First-principles data

According to revPBE, trigonal LiNaSO (P3m1) (remark: doubtful: it includes the strain energy of another functional's geometry) has an energy of formation of -0.9 eV per atom.
At the DFT (PBE) level, tetragonal V₂ZnO₄ shows an energy of formation of -2.0 eV per atom.
According to optB88-vdW, monoclinic GaInSe₂Te (Cm) has an energy of formation of -0.4 eV per atom.
According to PBEsol+D3, tetragonal AlGa₃As₄ (P4̄m2) has an energy of formation of -0.4 eV per atom.
At the revTPSS level, orthorhombic Ni₃Pd (Cmmm) (remark: doubtful: it includes the strain energy of another functional's geometry) shows an energy of formation of 0.1 eV per atom.
At the DFT (PBEsol) level, 19H-SiC (P3m1) shows an energy of formation of -0.3 eV per atom. Experimentally, SiC (phase not stated) has a formation enthalpy of -15 kcal/mol (298 K).
According to PET-MAD-S 1.6 (machine-learned potential), Ga6SbPS4 (C2/m) has an energy of formation of -0.4 eV per atom.
According to SevenNet-0 (machine-learned potential), orthorhombic ZrHf₃S₈ (Pmm2) has an energy of formation of -1.4 eV per atom.
At the DFT (r2SCAN) level, Ca2AgO6I (Fm-3m) (remark: doubtful: it includes the strain energy of another functional's geometry) shows an energy of formation of -1.5 eV per atom.
At the DFT (LDA) level, orthorhombic Ca₃GeS (Imma) shows an energy of formation of -1.2 eV per atom.
According to DFT (PBEsol), InAlSb2 (P3m1) has an energy of formation of -0.1 eV per atom.
According to DFT (r2SCAN), rhombohedral GaIn₂LuO₆ (R3) (remark: doubtful: it includes the strain energy of another functional's geometry) has an energy of formation of -2.3 eV per atom.
According to SevenNet-l3i5 (machine-learned potential), Co3PtSi4 (R3) has an energy of formation of -0.6 eV per atom.
At the SevenNet-l3i5 (machine-learned potential) level, tetragonal TiZrHf₂Se₈ (I4̄) shows an energy of formation of -1.0 eV per atom.
According to DFT (PBEsol), tetragonal NbBa₂YO₆ (P4/mmm) has an energy of formation of -3.1 eV per atom.
At the revTPSS level, monoclinic V₂WHfSi₄ (Pm) (remark: doubtful: it includes the strain energy of another functional's geometry) shows an energy of formation of -0.5 eV per atom.
According to LAK, ZrPtAs2Cl2 (P2/m) (remark: doubtful: it includes the strain energy of another functional's geometry) has an energy of formation of -0.6 eV per atom.
According to DFT (PBEsol), trigonal Zr₃Sr₂BaO₉ (P3̄m1) has an energy of formation of -3.4 eV per atom.
According to DFT (r2SCAN), SnGeSi2O8 (P3m1) has an energy of formation of -2.2 eV per atom.
According to PET-MAD-S 1.6 (machine-learned potential), hexagonal Na₆CTe (P6̄m2) has an energy of formation of 0.1 eV per atom.
At the MACE-MPA-0 (machine-learned potential) level, PtCu4 (Immm) shows an energy of formation of -0.1 eV per atom.
At the MACE-MPA-0 (machine-learned potential) level, hexagonal dimagnesium silicate (P6₃mc) shows an energy of formation of -2.5 eV per atom. When Mg2SiO4 (forsterite, Pnma) is measured, the formation enthalpy is -2171.8 kJ/mol, or -3.2157 eV/atom (298.15 K).
According to DFT (LDA), orthorhombic NbTaO₄ (Cmmm) (remark: doubtful: it includes the strain energy of another functional's geometry) has an energy of formation of -3.0 eV per atom.
According to DFT (PBE), orthorhombic MnHoSi (Pnma) has an energy of formation of -0.5 eV per atom.
According to DFT (r2SCAN), CaCl2-type VO2 (Pnnm) (remark: doubtful: it includes the strain energy of another functional's geometry) has an energy of formation of -2.7 eV per atom. As measured, VO2 (P21/c) has a formation enthalpy of -715.5 kJ/mol, or -2.472 eV/atom (298 K).
At the PBE+U level, trigonal Nb₂Zn₂Co₂O₉ (P3̄c1) shows an energy of formation of -2.2 eV per atom.
At the DFT (LDA) level, rhombohedral ScTiO₃ (R3c) shows an energy of formation of -3.6 eV per atom.
At the DFT (r2SCAN) level, tetragonal SrBaSbCl (P4/mmm) shows an energy of formation of -1.9 eV per atom.
According to DFT (PBE), hexagonal Cu₃Mn₃SbP₂ (P6̄) (remark: not the ground state) has an energy of formation of 0.0 eV per atom.
At the PET-MAD-S 1.6 (machine-learned potential) level, tetragonal MgLiAg₄La₂ (P4/mmm) shows an energy of formation of -0.2 eV per atom.
At the DFT (PBE) level, LiAgCuS2 (C2/m) shows an energy of formation of -0.2 eV per atom.
At the MACE-MPA-0 (machine-learned potential) level, tetragonal TiTaN (P4/nmm) shows an energy of formation of -0.9 eV per atom.